1. Hg$_{5}$Gd$_{3}$ (111) surface (space group Cmcm, orthorhombic): RPBE DFT-RPBE adsorption energy E$_{ad}$ of molecularly adsorbed NH$_{3}$ -0.76 eV
2. Sc$_{6}$SiS$_{5}$ (10-1) surface (space group C2/m, monoclinic): RPBE DFT-RPBE adsorption energy E$_{ad}$ of molecularly adsorbed NH$_{3}$ -0.58 eV
3. SnScO (001) surface (space group P4/nmm, tetragonal): RPBE DFT-RPBE adsorption energy E$_{ad}$ of molecularly adsorbed NH$_{3}$ -0.81 eV